Computed values

| Compound | Case | Functional | Remark | Carbon-hydrogen distance in the activated complex (bond being broken) [Å] | Modulus of the imaginary harmonic frequency of the transition structure on a rigid slab [cm^-1] | Bader charge on the adsorbate in the transition state (net) [e] | ZPE correction to Ea,fwd [eV] |
|---|---|---|---|---|---|---|---|
| CH3CH2I* → CH3CHI* + H* on Rh(111) precovered with 3.0 CH2CHCH2/nm² | 1.01 nm² cell | rev-vdW-DF2 | the barrier may be too high, as the path starts above the reactants' lowest state | 1.41 | 730 | 0.06 | -0.14 |